Simulation summary

* trigonal RbNaMoO4 [P3]: r²SCANh volume 17.2 Å³/atom
* Zr6CoAl2 [P-62m]: r²SCAN bulk modulus K 110 GPa